Computed values

tetragonal lithium beryllium arsenide LiBeAs (No. 129); DFT-r2SCAN; harmonic vibrational heat capacity per unit volume at 298 K calculated with r2SCAN 2.43 MJ/(m³·K)
CaNiH3 (Pm-3m); DFT-r2SCAN; magnetization M 0.0 Bohr magnetons per atom
hexagonal sodium zinc antimonide (NaZnSb) (No. 186); DFT-HSE06; theoretical minimum direct band gap 0.69 eV
rhombohedral potassium zinc phosphide K4ZnP2 (No. 166); r2SCAN+rVV10; lowest principal lattice thermal conductivity at room temperature from the phonon Boltzmann equation with r2SCAN force constants 1.42 W/(m K); mean relative phonon linewidth at room temperature (BTE, r2SCAN) 4.3 %; anisotropy factor κ_lat(max)/κ_lat(min) at room temperature from the BTE with the r2SCAN meta-GGA 1.20; phonon mean free path at which the normalized cumulative κL reaches 0.5 (BTE with r2SCAN, T = 300 K) 16.4 nm; isotope-pure κph at room temperature, averaged over directions (BTE, r2SCAN) 1.61 W/(m K); max. principal κL (300 K, BTE, r2SCAN) 1.69 W/(m K)
cubic Ni-Hg compound NiHg (No. 221); DFT-r2SCAN; magnetization M 0.0 Bohr magnetons per atom
half-Heusler LiMgSb (F-43m); DFT-r2SCAN; heat of formation -0.7 eV atom⁻¹
trigonal rubidium hexafluorogermanate, gap: HSE06, wavelength: 589, thickness: 500; r2SCAN with independent particles and HSE06's gap; ion-clamped dielectric constant within the independent-particle approximation (IPA) 2.07
L21 ScPd2Al; DFT-r2SCAN; volumetric mass density 7.41 g/cm^3; ΔE vs. competing phases -34 meV/atom; cohesive energy of the solid 4.92 eV atom⁻¹; N(EF) 0.46 per eV per atom
orthorhombic potassium silver tantalum sulfide K2AgTaS4 (No. 70); DD-r2SCANH with spin-orbit coupling; bandgap difference (lowest direct − fundamental, DD-r2SCANH) 0.00 eV
monoclinic yttrium oxyiodide (YOI) (No. 12); r2SCAN+D4; smallest energy separation to the next band among states near the valence band maximum 0.02 eV; minimum eigenvalue of the hole effective-mass tensor 0.35 m_0; largest principal effective mass of holes 38.48 m_0; energy separation between the highest and second-highest valence bands at the VBM k-point 0.09 eV; avg. intralayer hole eff. mass 0.70 m_0
orthorhombic rubidium copper tantalum selenide RbCu2TaSe4 (No. 40); r2SCAN+rVV10; shear modulus G 12 GPa; modulus of elasticity in tension 32 GPa
cubic cesium bismuth fluoride Cs3BiF6 (No. 225); DFT-r2SCAN; high-frequency dielectric constant 2.27; lowest Γ-point optical vibrational wavenumber -88 cm^-1; maximum zone-center phonon frequency with LO-TO splitting 468 cm^-1
ErPtSi (Pnma); DFT-r2SCAN; spin polarization of the current (negative for minority spin) 0.0 %; lowest plasma frequency ωp along any direction 3.51 eV; intraband plasma frequency maximised over crystal directions 5.17 eV; product of bulk resistivity and electron mean free path 16.5 10⁻¹⁶ Ω m²; ρ × λ (best axis) 10.6 10⁻¹⁶ Ω m²; resistivity scaling figure of merit ρ0 × λ (worst axis) 23.3 10⁻¹⁶ Ω m²
orthorhombic rubidium silver tantalum sulfide Rb2AgTaS4 (No. 70); r2SCAN+rVV10; heat of formation -1.2 eV atom⁻¹
trigonal potassium hexafluorogermanate; r2SCAN, of the electrons alone, at long wavelengths; real part of the refractive index 1.424; birefringence magnitude 0.012; vs observed: refractive index 1.381 (at 589 nm, least principal value)
Cr3Si-type triniobium aluminide; DFT-r2SCAN; magnetization M 0.0 Bohr magnetons per atom